Simulation summary

1. perovskite O3TiY (No. 62), bands: r2scan, kelvin: 600: r2SCAN+DMFT on the frontier bands at 600 K, paramagnetic paramagnet's gap by DMFT on the frontier bands 1.8 eV, paramagnet's lasting local moment along one axis by DMFT on the frontier bands 1 μB; vs lab value: O3TiY (Pnma): band gap = 1.0 eV (Mott gap, approximate)